We ran DFT (r2SCAN) on BaBeSi (P6₃/mmc) and found that its volume is 24.4 Å3/atom. We ran DFT (r2SCAN) on AgS₂ (Pa3̄) and found that its volume is 19.8 Å3/atom. We ran r2SCAN+rVV10 on Ag₂BaP₄ (Fddd) and found that its ΔE_f is -0.46 eV atom⁻¹. Experimentally, CuGaTe2 (chalcopyrite, I-42d) has a band gap of 1.23 eV. We ran hybrid DFT (HSE06) on copper gallium telluride (C222) and found that its calculated minimum direct energy gap is 1.15 eV. We ran r2SCANh on BaMnP₂Zn (I4̄m2) and found that its magnetic moment is 0.00 Bohr magnetons per atom. We ran DFT (PBE) on CaTl₂Y (Fm3̄m) and found that its calculated E_gap is 0.00 eV. When Hf3Cl10 (P-1) is calculated with r2SCAN+rVV10, the calculated E_gap is 1.08 eV. We ran hybrid DFT (HSE06) on AsBa₂NSr (Cmcm) and found that its volume is 29.3 Å3/atom. We ran DFT (r2SCAN) on Al₂LaPd₃ (P6/mmm) and found that its ΔE_f is -0.90 eV atom⁻¹. When LiSbTeO6 (R3) is calculated with DFT (r2SCAN), the splitting between the top two valence bands at the VBM is 0.11 eV. When Li₂S₄SnSr (I4̄2m) is calculated with r2SCAN+rVV10, the ΔE_f is -1.44 eV atom⁻¹. We ran r2SCAN with independent particles and HSE06's gap on GeInTe₃ (R3̄) and found that its photovoltaic efficiency limit for an absorber thickness of 50 nm is 16.0 %. When AgIP₈ (P2₁/m) is calculated with DFT (r2SCAN), the ΔE_f is -0.06 eV atom⁻¹. We ran hybrid DFT (HSE06) on skutterudite Ir₂Se₃Sn₃ and found that its calculated minimum direct energy gap is 1.09 eV. We ran the Wannier-Mott model (on r2SCAN's masses and permittivity) on zinc nitride fluoride (Pmc2₁) and found that its exciton binding energy in the hydrogenic Wannier model is 0.180 eV and its effective Bohr radius of the Mott-Wannier exciton is 9.9 Å. We ran r2SCAN+rVV10 on HfTiCCl2 (P-3m1) and found that its solar absorptivity of a planar surface is 53 %, its −ε_1/ε_2 at 633 nm is 0.00, its optical reflectivity at a wavelength of 633 nm is 47 % and its ΔR between polarizations at 633 nm is 14 points.